Calculated properties

| Compound | Space group | Case | Functional | Remark | Result |
|---|---|---|---|---|---|
| tetragonal CaPt2Al2 | I4/mmm | (1 0 3) facet | the study of adsorption in HSE06+D4 (starting from r2SCAN's structures) | - | adsorption energy of H by HSE06+D4 -0.43 eV; adsorption energy of CO by HSE06+D4 -1.55 eV; adsorption energy of H less that of CO by HSE06+D4 1.12 eV |
| orthorhombic Bi2GeO5 | Cmc2_1 | (3 1 0) facet | the study of adsorption in HSE06+D4 (starting from r2SCAN's structures) | - | adsorption energy of H by HSE06+D4 -0.49 eV |
| Zr2PbC MAX phase | - | (0001) facet | the study of adsorption in HSE06+D4 (starting from r2SCAN's structures) | - | adsorption energy of H by HSE06+D4 -1.67 eV |
| tetragonal KAu4Sn2 | I-4c2 | (1 0 0) facet | the study of adsorption in HSE06+D4 (starting from r2SCAN's structures) | - | adsorption energy of H by HSE06+D4 -0.15 eV |
| tetragonal Pd4Cu | I4/mmm | (1 0 5) facet | the study of adsorption in HSE06+D4 (starting from r2SCAN's structures) | - | adsorption energy of H by HSE06+D4 -0.79 eV; adsorption energy of CO by HSE06+D4 -2.18 eV; adsorption energy of H less that of CO by HSE06+D4 1.39 eV |
| Zr3N | R-3c | (11-23) surface | the study of adsorption in HSE06+D4 (starting from r2SCAN's structures) | - | adsorption energy of H by HSE06+D4 -1.68 eV |
| orthorhombic CaTa2O4 | Pbcm | (0 1 0) facet | the study of adsorption in HSE06+D4 (starting from r2SCAN's structures) | at this coverage | adsorption energy of H by HSE06+D4 0.41 eV |
| tetragonal Al2GeTe | I-42d | (1 1 0) facet | the study of adsorption in HSE06+D4 (starting from r2SCAN+rVV10's structures) | - | adsorption energy of H by HSE06+D4 -0.09 eV |
| hexagonal TlMo3Se3 | P6_3/m | (10-10) facet | the study of adsorption in HSE06+D4 (starting from r2SCAN's structures) | at this coverage | adsorption energy of H by HSE06+D4 0.93 eV; adsorption energy of OH by HSE06+D4 0.31 eV; adsorption energy of H less that of OH by HSE06+D4 0.62 eV |
| cubic MgZn3S4 | P-43m | (1 0 0) facet | the study of adsorption in HSE06+D4 (starting from r2SCAN's structures) | - | adsorption energy of H by HSE06+D4 1.40 eV |
| orthorhombic Ag2SbSe3 | Pnma | (0 1 0) facet | the study of adsorption in HSE06+D4 (starting from r2SCAN+rVV10's structures) | - | adsorption energy of H by HSE06+D4 -0.19 eV |
| delafossite AgScO2 | R-3m | (01-12) surface | the study of adsorption in HSE06+D4 (starting from r2SCAN's structures) | - | adsorption energy of H by HSE06+D4 0.372 eV |
| Sr2Bi2O2S3 | C2/m | (20-1) surface | the study of adsorption in HSE06+D4 (starting from r2SCAN's structures) | - | adsorption energy of H by HSE06+D4 1.00 eV |
| BaPbTi2O6 | Amm2 | (010) surface | the study of adsorption in HSE06+D4 (starting from r2SCAN's structures) | - | adsorption energy of H by HSE06+D4 0.31 eV |
| stannite Cu2CdGeTe4 | - | (1 0 2) facet | the study of adsorption in HSE06+D4 (starting from r2SCAN+rVV10's structures) | at this coverage | adsorption energy of H by HSE06+D4 -0.22 eV |
| monoclinic Ba2SnS4 | P2_1/c | (1 1 0) facet | the study of adsorption in HSE06+D4 (starting from r2SCAN+rVV10's structures) | - | adsorption energy of H by HSE06+D4 0.78 eV |